Simulation summary

r2SCAN-D4//PBE0-D3(BJ) gives the gas-phase reaction RuBr2 → RuBr + Br (remark: not checked against measurements; spin-orbit coupling is treated only roughly) a bond dissociation enthalpy (BDE) at 298 K of 362.0 kJ/mol.

ωB97M(2)//PBE0-D3(BJ) predicts that the gas-phase reaction Sn(NH2)3(NMe2) → Sn(NH2)2(NMe2) + NH2 (remark: not checked against measurements) has a bond dissociation enthalpy (BDE) at 298 K of 308.0 kJ/mol.

r2SCAN-D4//PBE0-D3(BJ) predicts that the gas-phase reaction PdCl → Pd + Cl (remark: not checked against measurements) has a bond dissociation enthalpy (BDE) at 298 K of 314.3 kJ/mol.

r2SCAN-D4//PBE0-D3(BJ) gives the gas-phase reaction Pb(OMe)2 → Pb(OMe) + OMe (remark: not checked against measurements) a bond dissociation enthalpy (BDE) at 298 K of 256.8 kJ/mol.

ωB97M(2)//PBE0-D3(BJ) predicts that the gas-phase reaction Ge(dmap)2 → Ge(dmap) + dmap (dmap: 1-dimethylamino-2-propoxo) (remark: not checked against measurements) has a bond dissociation enthalpy (BDE) at 298 K of 411.3 kJ/mol.

ωB97M-V//PBE0-D3(BJ) gives the gas-phase reaction HfCl4(NCMe) → HfCl4 + MeCN (NCMe: acetonitrile) (remark: not checked against measurements) a bond dissociation enthalpy (BDE) at 298 K of 68.0 kJ/mol, a free energy change ΔG for the reaction at 298 K, 1 bar of 28 kJ/mol, a free energy change ΔG for the reaction at 500 K, 1 bar of -2 kJ/mol and a free energy change ΔG for the reaction at 700 K, 1 bar of -31 kJ/mol.

PBE0-D3(BJ) predicts that the gas-phase reaction PdCl2 → PdCl + Cl (remark: not checked against measurements; spin-orbit coupling is treated only roughly) has a bond dissociation enthalpy (BDE) at 298 K of 226.5 kJ/mol and an entropy of reaction, ΔS_rxn (T = 298 K, P = 1 bar) of 126 J/(mol K).

ωB97M(2)//PBE0-D3(BJ) gives the gas-phase reaction Ta(NtBu)(OMe)3 → Ta(NtBu)(OMe)2 + OMe (remark: not checked against measurements) a bond dissociation enthalpy (BDE) at 298 K of 473.4 kJ/mol.

ωB97M-V//PBE0-D3(BJ) gives the gas-phase reaction As(nPr)Cl2 → AsCl2 + nPr a bond dissociation enthalpy (BDE) at 298 K of 254.6 kJ/mol, a free energy change ΔG for the reaction at 298 K, 1 bar of 197 kJ/mol, a free energy change ΔG for the reaction at 500 K, 1 bar of 156 kJ/mol and a free energy change ΔG for the reaction at 700 K, 1 bar of 116 kJ/mol.

CCSD(T)//PBE0-D3(BJ) predicts that the gas-phase reaction Sc(vinyl)Cl2 → ScCl2 + vinyl (remark: not checked against measurements) has a bond dissociation enthalpy (BDE) at 298 K of 351.2 kJ/mol.

ωB97M(2)//PBE0-D3(BJ) gives the gas-phase reaction Ru(EtCp)Me(CO)2 → RuMe(CO)2 + EtCp (remark: not checked against measurements; far from the other functionals) a bond dissociation enthalpy (BDE) at 298 K of 466.6 kJ/mol.

CCSD(T)//PBE0-D3(BJ) gives the gas-phase reaction ZrCl3Br → ZrCl2Br + Cl (remark: not checked against measurements) a bond dissociation enthalpy (BDE) at 298 K of 469.1 kJ/mol.